We ran DFT-r2SCAN on a Zn atom (bonded to 4 O; to 5 O without the defect; 2.57 Å from the defect) at an O vacancy with one H 3.0 Å away (charge -1; as H on metal; the missing O was bonded to 2 Ga and 1 Zn; the metals nearest to the vacant site are Zn at 1.8 Å, In at 2.0 Å, In at 2.5 Å, Ga at 3.3 Å and Ga at 3.5 Å) in amorphous 2:3:1 indium-gallium-zinc oxide (remark: not checked against measurements; a learned potential made the glass; metals trap two of the electrons, and in HSE06 such forms are almost never as stable as charge +1; includes a lasting rearrangement of the glass; without the cell's charged background, about 0.2 eV higher per unit of positive charge; with the core hole its sign may differ) and found that its initial-state contribution to the Zn 1s binding energy shift from the average over Zn atoms in the defect-free film is 0.49 eV and its Zn 1s binding energy shift in the initial-state approximation, relative to the same atom without the defect is 0.44 eV. When interstitial H next to W on the Hf site in HfZrO4 [Pc] (net spin 1 μB at charge -2 and 0 μB at charge -3, in a metastable form at charge -3) is calculated with DFT-HSE06, the generalised configuration coordinate offset ΔQ between the -2 and -3 charge states is 2.47 amu^½ Å and the maximum atomic displacement between charge states -2 and -3 is 0.14 angstrom. When near-interface Ga dangling bond (N3 backbonds) + NH2, Si3N4 on polar Al0.25Ga0.75N (0.6 Å into the Al0.25Ga0.75N from interface 1, the metal face, (0001), of Al0.25Ga0.75N against Si3N4) is calculated with TASK (remark: one site in one model; a metastable level in HSE06; the glass itself may hold the carrier; a lower structure may be missing; the passivant also bonds to other atoms; the carrier is trapped on other atoms nearby; its depth differs with its charge; the same calculation in HSE06 missed its lab check), the (+2/0) charge transition level above the VBM of Al0.25Ga0.75N is 0.14 eV and the (+1/0) charge transition level above the VBM of Al0.25Ga0.75N is 0.30 eV. When H2 on a-HfO2 with 6.7 F per nm² (coverage 0.84 per nm², intact) is calculated with HSE06-D3//r²SCAN+rVV10 (remark: not checked against measurements; one small patch, and a learned potential made the glass; the surface is metastable, as it has a lower form), the adsorption energy (negative if bound) is -0.19 eV. We ran rev-vdW-DF2 on an ordered monolayer of the phosphonic acid C6H2F5O3P (R-PO(OH)2 → RPO3H* + ½ H2, R = pentafluorophenyl) on pristine (111) facet of Ag (3.97 molecules per nm², 2 per cell) (remark: this kind of calculation missed its lab check; such tilts were far too large) and found that its mean chain tilt from the substrate normal is 8.5 degrees. When an In atom (bonded to 5 O; 3.61 Å from the defect) at an O vacancy with one H 3.9 Å away (charge +1; as H on metal; the missing O was bonded to 1 In and 3 Zn; the metals nearest to the vacant site are Zn at 2.0 Å, Zn at 2.1 Å, Zn at 2.4 Å, In at 2.5 Å and In at 3.0 Å) in amorphous 3:1:1 indium-gallium-zinc oxide is calculated with DFT-r2SCAN (remark: not checked against measurements; a learned potential made the glass; without the cell's charged background, about 0.2 eV higher per unit of positive charge; with the core hole its sign may differ), the initial-state contribution to the In 1s binding energy shift from the average over In atoms in the defect-free film is 0.30 eV and the In 1s binding energy shift in the initial-state approximation, relative to the same atom without the defect is 0.34 eV. We ran r²SCAN+rVV10 on a perovskite (BaTiO3)_8 cell with 1 H inserted interstitially and In occupying 1 of the Ti positions (lowest arrangement found, stress-free, space group P1) (remark: not checked against measurements) and found that its average length of the bonds to barium is 2.856 angstrom, its smallest nearest-neighbor distance around Ba is 2.718 angstrom, its effective coordination number (ECoN) of Ba is 11.8, its maximum deviation of barium from its ideal crystallographic position is 0.20 angstrom, its average length of the bonds to titanium is 1.931 angstrom and its smallest nearest-neighbor distance around Ti is 1.823 angstrom. We ran CCSD(T)//ωB97X-D3(BJ) on the gas-phase reaction of IrCl(CO)3 with SiH2Cl2 giving the oxidative-addition product Ir(SiH2Cl)Cl2(CO)3 (remark: the same calculation in ωB97M-V missed its lab check on transition metals' reaction enthalpies) and found that its Δ_rH(298 K) is 14.3 kJ mol⁻¹.